Within HSE06 on r²SCAN geometries, an O atom (bonded to 1 In and 2 Zn; 3.00 Å from the defect) at interstitial H (charge +1; as a hydroxyl; nearest metals Zn at 2.5 Å, Ga at 2.5 Å, In at 2.6 Å, In at 3.4 Å and In at 3.4 Å) in amorphous InGaZnO4 (remark: such values missed their lab check; a learned potential made the glass) is found to have a NQCC C_Q for ¹⁷O of 4.74 MHz.